First-principles data

Compound & System & Functional & Remark & Result \\
\hline
cyclic adsorbate cyclo[C(CH3)N(CH3)SiHN(CH3)] on an Ir(111) slab & - & rev-vdW-DF2 & - & net Bader charge on the adsorbate 0.56 e; work function change on adsorption (one adsorbate per 1.03 nm²) -1.54 eV; highest harmonic wavenumber of the adsorbate 3039 cm-1 \\
COOH adsorbed on the Si-terminated TaSi2(10-12) surface & - & rev-vdW-DF2 & - & net Bader charge on the adsorbate -0.90 e; work function change on adsorption (one adsorbate per 1.53 nm²) -0.01 eV; highest harmonic wavenumber of the adsorbate 3493 cm-1 \\
SiIN(C(CH3)(NCH3))(CH3) adsorbed on Si-terminated IrSi(011) (axes b < a < c) & - & rev-vdW-DF2 & - & net Bader charge on the adsorbate 0.48 e; work function change on adsorption (one adsorbate per 1.57 nm²) -1.01 eV; highest harmonic wavenumber of the adsorbate 3084 cm-1 \\
HNEt2 adsorbed on bare Si(100), with buckled dimers (p(2×2)) & intact molecule, surface coverage 0.85 nm^-2 & r2SCAN+rVV10 & - & net Bader charge on the adsorbate -0.03 e; vacuum level shift on adsorption -1.20 eV \\
NH3 adsorbed on fluorinated α-Al2O3(0001) with 5.1 terminal F and 5.1 bridging F per nm² & intact molecule, surface coverage 0.73 nm^-2 & r2SCAN+rVV10 & a bond of the surface opens & net Bader charge on the adsorbate 0.05 e; vacuum level shift on adsorption -1.10 eV \\
Al(CH3)2 adsorbed on an aluminum-terminated RuAl(100) slab precovered with 22.3 ruthenium atoms per nm² & slab area 1.07 × 10⁻¹⁴ cm² per cell & rev-vdW-DF2 & the program warned about an electronic state; an adsorbed state may be short-lived; the layer is metastable & net Bader charge on the adsorbate 0.80 e; work function change on adsorption -0.63 eV; highest harmonic wavenumber of the adsorbate 3014 cm-1 \\
BuNH2 adsorbed on Mo(110), with half a layer of O in threefold hollows (2×1) & intact molecule, surface coverage 0.89 nm^-2 & r2SCAN+rVV10 & - & net Bader charge on the adsorbate 0.12 e; work function change on adsorption -1.07 eV \\
Sc(CH3NC(CH3)NCH2) adsorbed on Sc/Si-terminated ScSi(010) (axes c < a < b) & - & rev-vdW-DF2 & - & net Bader charge on the adsorbate -0.43 e; work function change on adsorption (one adsorbate per 1.16 nm²) -0.17 eV; highest harmonic wavenumber of the adsorbate 3060 cm-1 \\
TaF5 on clean NiSi(010) (Pnma setting, b the shortest axis) & intact molecule, surface coverage 0.89 nm^-2 & r2SCAN+rVV10 & partly dissociated, with a bond stretched by over 18%; the thin slab distorts; at best metastable, as a reacted form is lower in r2SCAN+rVV10 & net Bader charge on the adsorbate -0.64 e; work function change on adsorption 0.49 eV \\
hydrogen adatom on hydrogen-precovered ruthenium (0001) (5.0 × 10¹⁴ preadsorbed atoms/cm²) & slab area 1.59 × 10⁻¹⁴ cm² per cell & rev-vdW-DF2 & - & net Bader charge on the adsorbate -0.25 e; work function change on adsorption 0.00 eV; highest harmonic wavenumber of the adsorbate 1117 cm-1 \\
HCl on the GaN(0001) surface with three F atoms per four top-layer Ga & intact molecule, surface coverage 0.95 nm^-2 & r2SCAN+rVV10 & the slab has an unscreened polarization field; at best metastable, as a reacted form is lower in r2SCAN+rVV10 & net Bader charge on the adsorbate -0.01 e; vacuum level shift on adsorption 0.51 eV \\
RuCp2 adsorbed on amorphous SiO2 with 2.1 OSiMe3 and 2.1 OH per nm² & intact molecule, surface coverage 0.69 nm^-2 & r2SCAN+rVV10 & distant slab atoms move, so it may depend on the cell's size; one small patch, and a learned potential made the glass; the surface is metastable, as it has a lower form & net Bader charge on the adsorbate 0.06 e; vacuum level shift on adsorption -0.46 eV \\